amorphous In-Ga mixed oxide with a molar In-to-Ga ratio of 1:2, Ga atom (bonded to 4 O at 1.80 to 1.93 Å), pristine structure from quench run 4 / r2SCAN with semicore states (remark: such values missed their lab check; a learned potential made the glass) / quadrupole coupling C_Q of ⁷¹Ga -25.1 MHz